Computed values

hexagonal Pd2Ge (P-62m); the RPA on formation and cohesion (on PBEsol's orbitals); formation energy by the RPA: -0.56 eV per atom; cohesive energy by the RPA: 4.14 eV per atom
MgTi2SnO6 (P-3); HSE; computed least direct gap: 3.16 eV
CoMnMoO6 (P42nm); r²SCAN+rVV10; spin polarisation of a current along its best direction: 0.0 %; largest altermagnetic splitting: 0.00 eV; mean altermagnetic splitting: 0.000 eV; lead of the best altermagnetic order over the best other: -15.1 meV per magnetic atom
BaZnAlF7 (I4mm); r²SCAN+rVV10; density: 5.06 g/cm³; energy above competing phases: 235 meV/atom; cohesive energy: 4.82 eV/atom
Sc3SnB5 (P-6m2); GGA-PBE; formation energy: -0.74 eV per atom
HgBF4 (C2); HSE; computed least direct gap: 4.29 eV
chromium(II) orthosilicate (I41/amd); r²SCAN+U; formation energy: -2.39 eV per atom
ScCrF5 (C2/c), double counting: following, kelvin: 600; PBEsol+DMFT at 600 K; magnetic ions' share of the states at the poorer edge of the gap by DMFT, taken as 0 if there is no gap or a wide band sets it: 2 %
LuPt (Pm-3m); GGA-PBE; bulk modulus: 124 GPa
LaHCl (R-3m); rev-vdW-DF2; volume: 22.1 Å³ per atom
NiPtZn2 (Pnma); r²SCAN+rVV10; density: 12.50 g/cm³; energy above competing phases: 40 meV/atom; cohesive energy: 4.01 eV/atom; states at Fermi level: 0.39 per eV per atom
rubidium lead bromide (Pnma); r²SCAN+rVV10; density: 5.11 g/cm³; energy above competing phases: 2 meV/atom; cohesive energy: 3.13 eV/atom
Sr(OH)Cl·2H2O (Cm); r²SCAN+rVV10; volume: 12.0 Å³ per atom
BiNbO3Se (P21/m); GGA-PBE; density: 5.90 g/cm³; energy above competing phases: 69 meV/atom; cohesive energy: 5.37 eV/atom
NbMnSi (Pnma); r²SCAN; formation energy: -0.61 eV per atom
Cr2Co4GeSi (P4/mmm); GGA-PBE; volume: 11.5 Å³ per atom